At the r2SCAN+rVV10 with HSE06 band edges level, the MgI$_{2}$/In2Se3-oct vdW heterojunction shows a conduction band step from the bottom layer to the top layer of 2.87 eV.
In experiments on CaC2 (I4/mmm), the density is 2.222 g/cm³ (given as relative density). At the r2SCAN+rVV10 level, tetragonal CaC$_{2}$ (calcium acetylide) in I4/mmm shows a ρ of 2.26 g/cm3, a ΔE vs. competing phases of 106 meV/atom and a cohesive energy (E$_{coh}$) of 6.02 eV per atom.
According to r²SCAN, IrGe on ZnTe(001) has an interface energy of 1.07 J m-2.
At the r2SCAN+rVV10 with HSE06 band edges level, an orthorhombic Si$_{2}$CN$_{4}$(100)/cubic GaSb(110) heterostructure shows a valence band step from the substrate to the film of -2.26 eV and a conduction band step from the substrate to the film of 2.89 eV.
According to r2SCAN+rVV10, a cubic AlP(110)/zinc-blende ZnTe(110) junction has a work of separation (WoS) of 0.420 J m-2, a shortest interatomic distance across the interface of 2.33 Å and an interface dipole Δ of 0.115 eV.
At the r2SCAN+rVV10 level, a bcc Ta(100)/fcc Cu(100) junction, lattice match 3 shows a work of separation (WoS) of 3.45 J m-2, a shortest interatomic distance across the interface of 2.50 Å and a ΔΦ (film relative to the substrate) of -0.799 eV.
According to r2SCAN+rVV10 with HSE06 band edges, P-4m2 CdZnTe2(112) [zincblende (110)] on F-43m HfPdSn(110), fit 2 has a valence band step from the substrate to the film of -1.03 eV and a conduction band step from the substrate to the film of -0.0773 eV.
According to r2SCAN+rVV10 with HSE06 band edges, an orthorhombic SnS(100)/tetragonal Ca$_{4}$As$_{2}$O(101) heterostructure has a valence band step from the substrate to the film of -0.219 eV and a conduction band step from the substrate to the film of -0.850 eV.
At the r2SCAN+rVV10 with HSE06 band edges level, a cubic ZrIr$_{3}$(100)/cubic MgSe(100) stack, lattice match 2 (remark: this method failed a lab check: a barrier's change between two metals on one substrate) shows a Schottky barrier Φ$_{n}$ of 0.550 eV and a Schottky barrier Φ$_{p}$ of 1.99 eV.
At the r2SCAN+rVV10 level, a tetragonal Sn(110)/cubic FeRh(110) junction shows a work of separation (WoS) of 2.48 J m-2, a shortest interatomic distance across the interface of 2.59 Å and a ΔΦ (film relative to the substrate) of -0.281 eV.
According to r2SCAN+rVV10 with HSE06 band edges, a cubic V$_{3}$Sn(110)/c-BN(110) stack (remark: this method failed a lab check: a barrier's change between two metals on one substrate) has a Schottky barrier Φ$_{n}$ of 3.08 eV and a Schottky barrier Φ$_{p}$ of 2.71 eV.
At the r2SCAN+rVV10 level, Fe2Co3 in I4/mmm shows an adhesion energy per unit area on Cu(001) calculated with r2SCAN+rVV10 of 3.25 J m-2, an interface energy with Cu(001) (r2SCAN+rVV10) of 1.95 J m-2 and a wetting ratio W$_{ad}$/2γ with Cu(001) (r²SCAN+rVV10) of 0.795.
At the HSE06 with spin–orbit coupling level, the GaAs/GaP interface grown on AlP(110) shows a conduction band step from the first layer to the second layer of 0.219 eV, a valence band step from the second layer to the first layer of 0.746 eV, a calculated energy gap of the first layer of 1.24 eV and a calculated energy gap of the second layer of 2.20 eV.
At the r2SCAN+rVV10 level, the Pb(111)/rock salt-type ZrN(110) interface shows an interfacial cleavage energy of 1.80 J m-2, an adhesion energy W$_{ad}$ (capped at twice the metal's surface energy) of 0.931 J m-2, a Young–Dupré contact angle of 0 degrees and an interlayer distance at the interface of 2.55 Å.
According to r2SCAN+rVV10, a bcc K(110)/α2-Ti$_{3}$Al(10$\bar{1}$0) junction, lattice match 2 has a work of separation (WoS) of 0.957 J m-2, a shortest interatomic distance across the interface of 3.52 Å and a ΔΦ (film relative to the substrate) of -1.79 eV.
At the r2SCAN+rVV10 with HSE06 band edges level, a rhombohedral Al$_{2}$O$_{3}$(0001)/rhombohedral AlF$_{3}$(0001) heterostructure, lattice match 2 shows a valence band step from the substrate to the film of 3.19 eV and a conduction band step from the substrate to the film of 0.643 eV.